Calculated properties

r2SCAN, from the optical spectrum run on Ti₂GaO (P6₃/mmc, hexagonal) finished: intraband plasma frequency = 2.35 eV
Boltzmann equation in r2SCAN+U run on magnesium chromite (Fd3̄m, cubic), temperature: 300 finished: average phonon linewidth-to-frequency ratio at room temperature from the Boltzmann transport equation with r2SCAN+U = 0.43 %, proportion of κ_lat due to intermode phonon tunnelling at room temperature (Boltzmann transport, r²SCAN+U) = 1.29 %
phonons at Γ and the response to a field (r2SCAN+rVV10) run on ordered CdTe₀.₈S₀.₂ (R3m, rhombohedral) finished: ε_s (AMSET input) = 10.7, ħω_po = 23 meV
r2SCAN+U, with HSE06's ε∞ run on Na4MgFe3(PO4)4 (P-1) finished: highest phonon frequency at Γ with the non-analytical term correction = 1161 cm-1, dielectric factor 1/ε∞ − 1/ε0 in the Fröhlich coupling = 0.275